Nb$_{6}$PbS$_{16}$ (No. 38), under 1 GPa pressure
functional: DFT (r2SCAN)
maximum first-shell Pb–neighbour separation r$_{max}$: 3.303 Å
volumetric strain: -1.877 %

orthorhombic CsPbBr3 (Pnma)
functional: DFT (r2SCAN)
maximum first-shell Pb–neighbour separation r$_{max}$: 3.239 Å

Sn$_{4}$PbSe$_{5}$ (No. 12), ε$_{biax}$ = +2.4% in the (001) plane
functional: DFT (r2SCAN)
maximum first-shell Pb–neighbour separation r$_{max}$: 3.117 Å
lattice strain Δd/d$_{0}$ of the (001) planes: -1.609 %

ZrPbO$_{3}$ (No. 11), -2.4% [010] uniaxial strain
functional: hybrid DFT (HSE06)
maximum first-shell Pb–neighbour separation r$_{max}$: 2.320 Å
mean ε$_{trans}$: 0.560 %

SnGe$_{5}$Pb$_{2}$ (No. 25), -0.75% [001] uniaxial strain
functional: DFT (r2SCAN)
maximum first-shell Pb–neighbour separation r$_{max}$: 2.858 Å
mean ε$_{trans}$: 0.245 %

ZnPb$_{2}$CdO$_{4}$ (No. 44), under 7.5 GPa pressure
functional: DFT (r2SCAN)
maximum first-shell Pb–neighbour separation r$_{max}$: 2.310 Å
volumetric strain: -19.92 %

TaFePb$_{2}$O$_{6}$ (No. 25), +1% [001] uniaxial strain
functional: DFT (r2SCAN)
remark: not the ground state
maximum first-shell Pb–neighbour separation r$_{max}$: 3.253 Å

Pb$_{7}$Sn$_{2}$Si (No. 8), under 2 GPa pressure
functional: DFT (r2SCAN)
maximum first-shell Pb–neighbour separation r$_{max}$: 2.976 Å
volumetric strain: -5.270 %

PbSi$_{5}$ (No. 42), under 2 GPa pressure
functional: DFT (r2SCAN)
maximum first-shell Pb–neighbour separation r$_{max}$: 2.667 Å
volumetric strain: -2.641 %